| Crystal | Case | Theory | Remark | Vibrational frequency in the harmonic approximation [cm⁻¹] |
|---|---|---|---|---|
| SiO2(101) (α-cristobalite, 4.9 single silanols/nm²) | band of the Si-O stretch of OH bonded to Ru and Si (one mode per cell) at the reacting site after the step O-Ru(EtCp)* + N2H4 → O-Ru(NHNH2)* + EtCpH (earlier: Ru(EtCp)(dmpd) binds at O-H and loses dmpd as Hdmpd; dmpd = 2,4-dimethylpentadienyl), 1.6 nm² cell | rev-vdW-DF2 | such values missed their lab check in r2SCAN+rVV10; the product may have lower forms | 824 |